PBEsol predicts that argon atoms randomly occupying copper lattice sites in cubic Cu in Fm3̄m (concentration of 2.9 per 100 host sites) (remark: the lattice partly rebuilt itself on relaxing; a cell changed shape, which a film might not allow) has an RMS atomic displacement from lattice sites of 0.32 angstrom and a maximum principal strain relative to the perfect crystal at equal volume, in any cell, ±2 percentage points of 6.2 %.
PBEsol gives antisite disorder in Al3Ti in I4/mmm (D022 structure, long-range order parameter 0.50, where 1 is ordered and 0 random, begun with parallel moments) (remark: a cell changed shape, which a film might not allow; relaxed without spin) an RMS atomic displacement from lattice sites of 0.08 angstrom and a maximum principal strain relative to the perfect crystal at equal volume, in any cell, ±2 percentage points of 5.5 %.
PBEsol gives randomly placed Ga atoms on Al sites in RuAl in Pm-3m (25.0 per 100 lattice sites, or 50% of the Al sites) an RMS atomic displacement from lattice sites of 0.02 angstrom and a maximum principal strain relative to the perfect crystal at equal volume, in any cell, ±2 percentage points of 0.0 %.
PBEsol gives germanium atoms randomly occupying aluminum lattice sites in cubic Al₃Sc in Pm3̄m (16% of Al sites, equivalent to 12.0 per 100 total lattice sites) an RMS atomic displacement from lattice sites of 0.06 angstrom and a maximum principal strain relative to the perfect crystal at equal volume, in any cell, ±2 percentage points of 0.3 %.
PBEsol gives silver atoms randomly occupying molybdenum lattice sites in cubic Mo in Im3̄m (concentration of 6.0 per 100 host sites) an RMS atomic displacement from lattice sites of 0.05 angstrom and a maximum principal strain relative to the perfect crystal at equal volume, in any cell, ±2 percentage points of 0.2 %.